non-crystalline SiO2 with 4.1 surface OH groups per square nanometer, reaction [C2H3O2]* + Ti(NMe2)4 → NMe2* + [C2H3O2]Ti(NMe2)3 (Ti(NMe2)4 = tetrakis(dimethylamido)titanium) at a full inhibitor layer of acetic acid (bound by AcOH + OH* → C2H3O2* + H2O; 3.4 per nm²), 1.45 nm² cell by HSE06-D3(BJ)//r2SCAN+rVV10 (remark: not checked against measurements; from a constrained structure, not a true saddle; one patch of a glass that a learned potential made; the slab has a lower form) -> energy of the transition state with respect to the separated reactants 0.09 eV, activation energy from the adsorbed state 0.84 eV